First-principles data

Calculations on platinum-site calcium (Ca$_{Pt}$) in WPt$_2$ (Immm, no. 71) (25% Ca substitution) with WC yield a DOS near E$_F$ (about ±0.4 eV) of 0.751 states/eV per atom.
With rVV10, we obtain for an isolated sheet of In$_2$GaTeSe$_2$ (Cm, no. 8) (2-layer) a cleavage energy of 0.35 J m⁻².
With r2SCAN meta-GGA, we obtain for BaSrGa4O8 (P-31m) a lattice parameter along the a axis of 5.382 Å and a lattice parameter c of 8.128 Å.
Experiment gives Ni3Fe (Pm-3m) an ordered moment of 2.99 μB (Cu3Au type, for Fe, ordered state). Calculations on L12 Ni$_3$Fe (Pm$\bar{3}$m, no. 221) with r²SCAN+rVV10 yield a DOS near E$_F$ (about ±0.4 eV) of 0.601 states/eV per atom, an electron spin polarization in an energy window around E$_F$ of -56.72 % and a largest atomic spin magnetic moment of 3.198 μ_B.
Calculations on Li2Cd2In2Te5Se (P1) with r2SCAN meta-GGA yield a transverse wave speed c$_T$ in a polycrystalline solid of 1.603 km s⁻¹ and a Debye characteristic temperature from elastic data of 167.0 K.
Calculations on Mo substituting for Zr (next to 3 Si and 4 Zn) in Zr2ZnSi (C2) (1 in 14) with vdW-DF-cx yield a DOS near E$_F$ (about ±0.4 eV) of 0.642 states/eV per atom.
Calculations on a (001)-oriented surface of nickel metasilicate (NiSiO$_3$) (C2/c, no. 15) (d$_{slab}$ = 4.9 Å) with PBEsol+SOC (remark: doubtful: it includes the strain energy of another functional's geometry) yield a surface energy of 1.17 J m⁻².
Calculations on Zr$_3$Nb$_3$C$_2$N$_4$ (P4mm, no. 99) with SOGGA yield a DOS near E$_F$ (about ±0.4 eV) of 0.357 states/eV per atom.
With DFT (PBEsol), we obtain for Pd substituting for Ge in Cr3Ge (Pm-3n) (25% Pd) a DOS near E$_F$ (about ±0.4 eV) of 0.834 states/eV per atom.
With DFT (PBEsol), we obtain for Ta$_2$Nb$_4$CN$_5$ (C2/m, no. 12) a minimum optical phonon frequency ω$_{min}$ at the Γ point (imaginary modes negative) of 137.1 cm⁻¹.
With HSE06 hybrid DFT, we obtain for Cu$_2$Al$_3$ (P$\bar{3}$m1, no. 164) a DOS near E$_F$ (about ±0.4 eV) of 0.210 states/eV per atom.
Calculations on WPt$_3$Ni(110) surface (C2/c, no. 15) (d$_{slab}$ = 8.4 Å) with r2SCAN meta-GGA yield a DOS near E$_F$ (about ±0.2 eV) of 0.932 states/eV per atom.
With HSE06 hybrid DFT, we obtain for Ti$_5$Ni$_3$ (P4/mmm, no. 123) a DOS near E$_F$ (about ±0.2 eV) of 0.637 states/eV per atom.
With r²SCAN+SOC, we obtain for PtSnS(100) surface (Pca2$_1$, no. 29) (d$_{slab}$ = 6.1 Å) (remark: doubtful: it includes the strain energy of another functional's geometry) a surface energy of 0.68 J m⁻².
With DFT (PBEsol), we obtain for La$_4$Bi$_2$AsN$_2$ (C2/m, no. 12) a minimum optical phonon frequency ω$_{min}$ at the Γ point (imaginary modes negative) of 33.93 cm⁻¹.
Calculations on scandium-site lead (Pb$_{Sc}$) in Sc$_4$C$_3$ (I$\bar{4}$3d, no. 220) (sublattice concentration 1/16) with mTASK yield a calculated maximum bandgap in the neighbourhood of the Fermi energy of 0.769 eV and a calculated occupied-unoccupied gap of 0.233 eV.